Computed values

| compound | symmetry | system | theory | minimum C-Cu distance [Å] |
|---|---|---|---|---|
| copper (Cu) | Fm-3m, No. 225 | Rh_Cu-C_i pair, cell with 108 lattice sites, defect–defect distance 4.07 Å, 1 bridging host atom, C 6-fold coordinated to Cu | r2SCAN | 1.90 |